Simulation summary

r2SCAN+rVV10//rev-vdW-DF2 run on Ir(C2H4)2Cp adsorbed on Ir(111) precovered with 1.9 (Cp) per nm², 1.61 nm² cell (remark: the same calculation in rev-vdW-DF2 missed its lab check on clean surfaces; the layer has a lower arrangement that the search missed; it binds differently on the clean surface) finished: ΔΔE_ads vs. clean surface (positive = weaker binding) = 0.17 eV
ωB97M-V/SMD//B3LYP-D4 with 12 explicit outer waters run on the aqueous half-reaction [CeF2(H2O)6]²⁺ + e⁻ ⇌ [CeF2(H2O)6]⁺ (remark: the method's mean absolute error on like measurements is 0.19 V) finished: standard electrode potential vs SHE = 1.69 V
HISS run on wurtzite AlN (space group P63mc), Mg on Al's site next to a vacancy of Al, net spin 2 μB at charge 0 and 3 μB at charge -1 (remark: the spin is unsure; may be a broken-symmetry spin state; the carrier changes its orbital on the way; such barriers missed their lab check, and real ones can be far lower) finished: classical hole-capture energy barrier from the crossing of the configuration-coordinate curves, initial charge -1 = 0.51 eV, Marcus barrier for valence-band hole capture by the -1 charge state = 0.68 eV
ωB97M-V//r2SCAN+rVV10 run on atomic N adsorbed on chlorinated α-Al2O3(0001), with 5.1 terminal Cl and 5.1 bridging OH per nm², coverage 0.73 per nm², reacted: NHCl (with HCl from the surface, on Al) (remark: not checked against measurements; other products may be lower) finished: reactive adsorption energy from the gas (negative if exothermic) = -1.79 eV
r2SCAN+rVV10 run on CF2 adsorbed on bare rutile GeO2(110), coverage 0.93 per nm², intact finished: Bader net charge on the adsorbed molecule or its fragments = 0.12 e, E_vac(after adsorption) − E_vac(before adsorption) = -0.02 eV
r2SCAN+rVV10 run on Cu(110) (clean surface), surface Cu atom (bonded to 11 Cu, and to Mo of the adsorbate; 1.1 Å below the adsorbate-free surface's top heavy atom) beside the adsorbed product of the step MoCl5 → MoCl4* + Cl*, coverage 0.93 per nm² (remark: the product may have lower forms) finished: d_min(Cu–Cu) = 2.47 Å, upper end of the Cu–Cu bond-length range = 2.62 Å, d(Cu–Mo_ads) = 2.80 Å
r2SCAN+rVV10 on r2SCAN geometries run on Ru (space group P63/mmc), cleavage through a sheet of W on Ru sites in the (0001) plane, 3.95 W per nm² or 1 per 4 primitive cells of the plane, neutral cell, cut between atomic planes 2.13 Å apart (remark: the same calculation in r2SCAN missed its lab check) finished: relaxed ΔW_sep per W atom (bulk-to-surface E_seg, negative if embrittling) = 0.20 eV, relaxed (W_sep − W_sep,pure)/W_sep,pure = 2.0 %
HISS run on O interstitial near the amorphous Al₂O₃/amorphous SiO₂ interface, 5.5 Å into the amorphous Al2O3 from interface 2, bonded to 1 O at charge +2, bonded to 2 Al at charge -2, Fermi level at the VBM of amorphous Al2O3, against O2 molecules (remark: one site in one model; includes a wider rearrangement of the stack; not converged with the cell's size; not checked against measurements) finished: defect formation energy E_f for q = +1 = -2.00 eV, defect formation energy E_f for q = 0 = 0.23 eV